Simulation summary

Q: What does r2SCAN give for W2NiRhB2 [Pmn21]?
A: The E_form is -0.31 eV atom⁻¹.

Q: What does RPBE give for the (102) surface of RuSbAs [P212121] (remark: on (102), nearest to Ru)?
A: The dissociative adsorption barrier of gas-phase H2 (RPBE) is 0.10 eV, the RPBE energy barrier for H2 dissociation from the molecularly adsorbed state is 0.07 eV, the RPBE transition-state energy for H2 dissociation is -0.30 eV and the RPBE dissociative adsorption energy of H2 (adjacent fragments) is -0.31 eV.